DFT results

Calculations on CsLiCdTeSe (space group C2221) with SOGGA yield an electron effective mass of 0.17 m_e.
Calculations on the zirconium ruthenium silicide Zr2RuSi2 (space group Immm) (+1% uniaxial deformation along [001]) with GGA-PBEsol yield a volume of 16.5 Å³/atom.
Calculations on β-bismuth tetratitanate (+1% (001) biaxial strain) with PET-OMat-S (machine-learned potential) yield a lowest optical phonon at the zone centre (negative if imaginary) of -31.49 cm⁻¹.
With HSE06 hybrid DFT, we obtain for MgHgZnSSe2 (space group Cc) a calculated band gap of 1.87 eV.
Calculations on B2 PdAl (+2.4% biaxial (001) strain at constant perpendicular cell length) with SG4 yield a density of states within about 0.2 eV of the Fermi level of 0.328 states/eV per atom, a mean Fermi velocity of 10.24 10⁵ m/s, an energy relative to the unstrained cell of 16.38 meV/atom and a mean in-plane stress, positive in tension of 7.503 GPa.
With GGA-PBEsol, we obtain for SrNiRuGe2 (space group F222) a density of states within about 0.4 eV of the Fermi level of 0.448 states/eV per atom.
Calculations on the cesium mercury selenide Cs2HgSe (space group Fm-3m) with GGA-PBEsol yield a hole mass (harmonic mean over directions) of 0.872 m_e, a shear modulus (Hill average) of 8.30 GPa, a Young's modulus (Hill average) of 21.31 GPa, an elastic constant C11 of 22.24 GPa and an elastic constant C12 of 13.57 GPa.
With GGA-PBEsol, we obtain for the cesium indium bismuth hydride CsInBiH (space group P3m1) a shear modulus (Hill average) of 11.17 GPa, a Young's modulus (Hill average) of 28.30 GPa, an elastic constant C11 of 49.20 GPa, an elastic constant C12 of 18.05 GPa, an elastic constant C13 of 11.16 GPa and an elastic constant C33 of 21.25 GPa.
Calculations on Sr2AsI (space group R-3m) (+3% uniaxial deformation along [1-100]) with r2SCAN meta-GGA yield a volume of 36.7 Å³/atom.
With MACE-MPA-0 (machine-learned potential), we obtain for the potassium gold phosphide KAuP2 (space group Cm) a shear modulus (Hill average) of 13.76 GPa, a Young's modulus (Hill average) of 35.89 GPa, a Poisson's ratio (Hill average) of 0.305, a longitudinal speed of sound in a polycrystal of 3.274 km/s, a transverse speed of sound in a polycrystal of 1.735 km/s and an elastic Debye temperature of 192.3 K.
Calculations on the lanthanum copper oxide La4Cu2O (space group I4/mmm) with HSE06 hybrid DFT yield a bulk modulus of 60 GPa.
Calculations on Sn2TeSe4S2 (space group C2) with HSE06+D3(BJ) yield a formation energy of -0.31 eV/atom.